Simulation summary

DFT-r2SCAN gives a neutral Mo vacancy (next to 2 Mo and 6 Ru) in W3Mo3Ru7 (R3m) (52-atom cell) a density of states N(E) averaged over approximately E$_F$ ± 0.4 eV of 0.967 states/eV per atom.
DFT-r2SCAN gives Sc$_2$HfIn$_3$(110) surface (P4/mmm) (t$_{film}$ = 4.5 Å) a WF of 3.73 eV.